crystal  space group  case  method  remark  conduction-band effective mass [m0]  measured
TiNiNa2O4  P2/m  (100) plane strained biaxially by -0.75%  DFT-PBE  doubtful  1.75  -
GaInCu2O4  P-3m1  -  DFT-PBEsol  doubtful: the gap is so narrow that the bands may be inverted  0.45  -
lonsdaleite (carbon)  P63/mmc  (0001) plane strained biaxially by +1%  DFT-PBE  -  0.39  unstrained C (diamond, Fd-3m): electron mass 0.386 m_e (single crystal, conductivity, time-resolved cyclotron resonance)
cubic BaTiO3  Pm-3m  -2% biaxial strain in the (111) plane  DFT (LDA)  -  0.55  unstrained BaTiO3 (phase not stated): electron mass 10 m_e (smallest effective mass, slightly oxygen-deficient)
boron nitride (BN)  Fmm2  uniaxially strained by -1% along [010]  rev-vdW-DF2  -  0.47  -
MgCaCl4  C2/m  C2/m atomic arrangement with 50% mixed pairs  DFT (LDA)  -  0.66  -
WMo3S8  Pmm2  +1.5% biaxial strain in the (010) plane  GFN1-xTB (tight binding)  doubtful: it relaxed to a cell whose proportions differ from the given one's by over 8%  0.79  -
Ba2ZrSnO6  P4/mmm  -  DFT-PBEsol  -  0.31  -
Ti3SrBa2O9  Cmmm  -  DFT-r2SCAN  -  0.63  -
TiMg2SiO6  R3  uniaxially strained by -1% along [1-100]  RPBE  -  2.07  -
AlCuF2Cl2  P4mm  -  DFT (LDA)  -  0.29  -
Sn2HfSiO8  Cmmm  -  revTPSS  -  0.28  -
Zr3Se2S4  P-1  (001) plane strained biaxially by -0.5%  r2SCAN+D3(BJ)  doubtful  0.58  -
ZrSe2  P42/nmc  -  DFT-PBEsol  doubtful: the result may have an error that comes from the set-up or the analysis  0.16  -
Ge3Si7  R3m  -  RPBE  -  0.28  -
Sn2Ge2SeS2Te  Pm  -  DFT (LDA)  -  0.45  -
BST50 (BaSrTi2O6)  Cm  +4.5% [100]/[010] shear strain  WC  -  0.59  -
ZnCdTe2  R3m  -  DFT-PBEsol  -  0.07  -
SnHfSi2O8  I-4m2  -  DFT-PBE  -  0.43  -
Cd2SSe  P3m1  (0001) plane strained biaxially by -0.5%  PBE+D4  -  0.08  -
sodium fluoride (NaF)  Pm-3m  -  DFT-PBEsol  -  0.53  -
Ga3Sc3YN7  R3m  lattice parameters set to YSc3In3N7 values  BLYP  -  0.37  -
KAlZr2O6  Amm2  -  DFT-PBEsol  -  0.63  -
rutile hafnia  -  -  DFT-PBEsol  -  0.72  -